Computed values

DFT-PBEsol run on ruthenium dinitride in Pnnm, at 9 GPa finished: electronic DOS in a window of about ±0.2 eV centered on the Fermi energy = 0.348 states/eV per atom
rVV10 run on Ti3S4Se2 in P3m1, on the lattice of Ge3S4Se2 finished: electronic DOS in a window of about ±0.2 eV centered on the Fermi energy = 0.246 states/eV per atom
DFT-PBEsol run on GeTa3C3Sn in Amm2 finished: electronic DOS in a window of about ±0.2 eV centered on the Fermi energy = 0.383 states/eV per atom
PBEsol+SOC run on Ca-Ga-Sn compound Ca4GaSn in P4/mmm finished: electronic DOS in a window of about ±0.2 eV centered on the Fermi energy = 1.034 states/eV per atom